Ga2Mo4O9 (P-3c1)
functional: the RPA on the spins' coupling (on r2SCAN+U's orbitals)
lead of parallel spins by the RPA: -417 meV per magnetic atom

Na4Li2Co2O5 (P42/mnm)
functional: the RPA on the spins' coupling (on r2SCAN+U's orbitals)
lead of parallel spins by the RPA: -110 meV per magnetic atom

cubic MgMo2O4 (#227)
functional: the RPA on the spins' coupling (on r2SCAN+U's orbitals)
lead of parallel spins by the RPA: -328 meV per magnetic atom

tetragonal CrVO5 (#85)
functional: the RPA on the spins' coupling (on r2SCAN+U's orbitals)
lead of parallel spins by the RPA: -30 meV per magnetic atom